DFT results

an adlayer of CHC on Ir(211), 1.09 nm² cell by r²SCAN+rVV10//rev-vdW-DF2 (remark: at best metastable in rev-vdW-DF2) -> E_f per adsorbate at 10.1 nm⁻² (average, referenced to CH4(g) and H2(g)) 3.12 eV
baddeleyite-type hafnium oxide, migration of the titanium interstitial, path: the lowest for long-range travel along one line, charge +4 by r2SCAN (remark: a rival form or path lies close; it may have changed its form; not checked against measurements) -> migration energy at -2% biaxial strain in the (001) plane 2.407 eV, migration energy at +2% biaxial strain in the (001) plane 2.413 eV